Simulation summary

formula & case & method & remark & result \\
\hline
interstitial O near the interface of SiO2 on Si0.75Ge0.25(001) strained to Si & 1.8 Å into the Si0.75Ge0.25 from interface 1, bonded to 2 Si at charge 0, bonded to 2 Si at charge -2 & HSE06 & one site in one model; the defect moves or rebonds away from this site & net spin moment (charge state 0) 0.00 μB; length of the O atom's shortest bond, to Si (charge state 0) 1.613 Å; intrinsic atomic orbital (IAO) charge of the O atom (charge state 0) -0.91 e \\
the reactant complex of the gas-phase protolysis RuF5 + HCl → RuClF4 + HF & quartet & ωB97X-D3(BJ) & - & entropy at 298 K and 1 bar relative to the separated reactants -126.7 J/(mol K); total Hirshfeld charge on the first reactant's atoms -0.27 e; net spin population on the first reactant's atoms 3.00 \\